Simulation summary

We ran r2SCAN+rVV10 on the band of the C-H stretch of CH3 bonded to C (the lower in wavenumber of 2 such; one mode per cell) at the reacting site after the step AlMe2(OiPr) → AlMe(OiPr)* + Me* on bare Ru(0001) (1.0 nm² cell) (remark: such values missed their lab check in r2SCAN+rVV10; the product may have lower forms) and found that its harmonic frequency is 2897 1/cm, its anharmonicity-corrected wavenumber (Morse model) is 2769 1/cm and its harmonic frequency with H replaced by D is 2101 1/cm.

We ran TASK on near-interfacial Si-site C in the SiO₂/4H-SiC(112̄0) system (2.0 Å from interface 2 in a-SiO₂, coordinated by 1 C and 3 O) (remark: one site in one model; the same calculation in HSE06 missed its lab check) and found that its ε(+1/0) − E_VBM, 4H-SiC is 0.78 eV.

When the reaction SiH2Cl2* → SiH2Cl* + Cl* on Si-terminated C54-TiSi2(111) precovered with 15.4 F per nm² (1.36 nm² cell) is calculated with r2SCAN+rVV10//rev-vdW-DF2 (remark: the same calculation in rev-vdW-DF2 missed its lab check on clean surfaces' barriers; the surface itself rearranges; the layer rearranges into a lower form than its reference; the layer has a lower arrangement that the search missed; counts from the reactant's rearranged layer; may include a further rebuilding of the surface), the reaction barrier measured from the adsorbed reactant is 1.61 eV.

We ran DFT-r2SCAN on SiC (silicon carbide) in #216 (relaxed [100] tensile loading at a fixed hydrostatic pressure of −2 GPa, stress and strain measured from equilibrium at that pressure) and found that its relative change in volume ΔV/V0 under 15% tensile strain is 10.5 %, its relative change in volume ΔV/V0 under 17.5% tensile strain is 12.6 %, its relative change in volume ΔV/V0 under 20% tensile strain is 15.0 %, its relative change in volume ΔV/V0 under 22.5% tensile strain is 17.6 %, its relative change in volume ΔV/V0 under 25% tensile strain is 20.4 % and its relative change in volume ΔV/V0 under 27.5% tensile strain is 23.6 %.

When interstitial Na in Al8SbAs7 in F-43m (an ordered alloy, in the growth that favours it most, with chemical potentials relative to the elements of -0.66 eV for Na) is calculated with r2SCAN with HSE06 band edges (remark: a lower state may be missing; not checked against measurements), the formation energy at the VBM for charge state +1 is 0.38 eV and the formation energy for EF in the middle of the band gap is 1.20 eV.

We ran DFT-HSE06 on a Si–Si defect pair (SiZr–SiZr) in monoclinic zirconia (charge -1, spin 1/2, about C1 symmetry, nucleus: Zr with 7 O at 2.02 to 2.29 Å, 3.26 Å from the atom with the most spin) (remark: hardly checked against measurements for such a metal; this charge is never the stable one; much of the isotropic part may be the PAW potential's error; the isotropic part is numerically unsure by about 3 MHz; the orbital term is left out, and may be large; the isotropic part lacks core polarization) and found that its A(⁹¹Zr) principal value (smallest in magnitude) is 12.9 MHz, its ⁹¹Zr principal hyperfine coupling constant of intermediate magnitude is 20.3 MHz and its zirconium-91 principal hyperfine coupling (largest in magnitude) is 26.0 MHz.

When the etch step ClF3(g) → ClF (near the surface, with no covalent bond to it) + F (on 1 Hf) + F (on 1 O) (ClF3 breaking its Cl-F bond) on bare amorphous HfO₂ surface (1.19 nm² surface cell) is calculated with r2SCAN+rVV10 (remark: not checked against measurements; one patch of a glass that a learned potential made), the energy of the lowest-lying product found for the same dissociation relative to the separated reactants (connectivity may differ from that written) is -2.99 eV.

We ran PBEsol + non-self-consistent spin-orbit coupling on rescaled r2SCAN geometries on Pd2Al3 in P-3m1 (remark: not checked against measurements) and found that its area-normalized bulk ballistic conductance G_bal/A along [11̄00] at room temperature is 0.567 ×10¹⁵ S/m².

When polar orthorhombic (Pca21) ZrO₂ with Sc on 6.25% of the cation sites and V on 6.25% of the cation sites (stress-free, one Zr₂₈Sc₂V₂O₆₄ SQS, homogeneous ferroelectric reversal along the tetragonal-mediated path) is calculated with r2SCAN+rVV10 (remark: not checked against measurements), the total energy change on polarization reversal with the dopant configuration frozen is 0.5 meV per formula unit and the Psp (half the switching charge along c) is 41.9 μC cm⁻².

We ran r2SCAN+rVV10//rev-vdW-DF2 on the dissociation of SiH₃Cl* into SiH₃* and Cl* on the Si-terminated TaSi₂(101̄2) surface precovered with 11.8 Si atoms/nm² (surface cell area 1.53 nm²) (remark: the same calculation in rev-vdW-DF2 missed its lab check on clean surfaces' barriers) and found that its reaction barrier measured from the adsorbed reactant is 0.42 eV, its transition-state energy relative to the separately adsorbed products is 1.73 eV and its apparent activation energy relative to the gas-phase reactant is 0.00 eV.

We ran DFT-r2SCAN on K migration by the interstitial mechanism in cubic BAs in F-43m (path: the lowest for long-range travel, charge +1) (remark: not checked against measurements) and found that its migration energy Em at ΔV/V0 = -1.5% (hydrostatic) is 1.293 eV, its migration energy Em at ΔV/V0 = +1.5% (hydrostatic) is 1.267 eV, its Em at -2% biaxial (001) in-plane strain, most favourable orientation is 1.177 eV, its Em at +2% biaxial (001) in-plane strain, most favourable orientation is 1.202 eV, its migration energy at -1% strain under uniaxial stress along [110], most favorable orientation is 1.178 eV and its migration energy at +1% strain under uniaxial stress along [110], most favorable orientation is 1.141 eV.

When W on Hf's site next to interstitial H in HfZrO4 in Pc (net spin 0 μB at charge +3 and 1 μB at charge +2) is calculated with HISS (remark: the pair isn't bound at some charges; the host also self-traps holes; such barriers missed their lab check, and real ones can be far lower), the classical h⁺ capture barrier (CCD curve crossing, q_initial = +2) is 1.31 eV and the Eb (Marcus), hole capture, q = +2 is 1.08 eV.

When a zero-bias junction of FE Hf₀.₅Zr₀.₅O₂(001) (Pca2_1) with Ti-terminated TiN(111) on both sides (8 cation planes thick, ordered alloy, rock-salt TiN strained to fit the film, abrupt single-domain model, polarization counted from cubic fluorite, with Nb in place of the metal of the electrode's first plane at its top interface, at the top electrode) is calculated with TASK on r2SCAN+rVV10 geometries (remark: the same calculation in r2SCAN+rVV10 missed its lab check; includes any change in the interface's bonding), the change in electron barrier height on polarisation reversal (pointing away from the electrode minus towards it) is -0.93 eV.

We ran DFT-r2SCAN on a Hf–vacancy defect pair (HfGa–VGa) in beta-gallium oxide (4-fold O-coordinated Ga site (mean distance 1.84 Å) and 4-fold O-coordinated Ga site (mean distance 1.84 Å), total magnetic moment 2 μB for q = +2 and 1 μB for q = +1) (remark: the spin is unsure; one charge is never the lowest (negative U); the pair isn't bound at some charges; one vibration describes it poorly; the host also self-traps holes; such barriers missed their lab check, and real ones can be far lower) and found that its classical h⁺ capture barrier (CCD curve crossing, q_initial = +1) is 0.18 eV.

We ran RPBE on rescaled r2SCAN geometries on a freestanding 1.09 nm thick membrane with (110) surface orientation, made of TaN (tantalum nitride) in #225 (conduction along [001] at 300 K, 7 atomic planes thick) (remark: not checked against measurements) and found that its width-normalized ballistic conductance at ΔEF = -0.2 eV is 12.0 G₀/nm, its width-normalized ballistic conductance at ΔEF = -0.1 eV is 11.9 G₀/nm, its width-normalized ballistic conductance at ΔEF = +0.1 eV is 9.90 G₀/nm and its width-normalized ballistic conductance at ΔEF = +0.2 eV is 9.27 G₀/nm.

When a Ga atom (bonded to 5 O; 3.86 Å from the defect) at an O vacancy holding one H (charge +1; as H on metal; the missing O was bonded to 1 In and 2 Ga; nearest metals Ga at 1.9 Å, Ga at 1.9 Å, In at 2.4 Å, In at 3.4 Å and Ga at 3.5 Å) in a-In-Ga-O (cation ratio In:Ga = 1:1) is calculated with LAK on r2SCAN geometries (remark: such values missed their lab check; a learned potential made the glass), the ⁷¹Ga quadrupolar coupling constant C_Q is -11.0 MHz.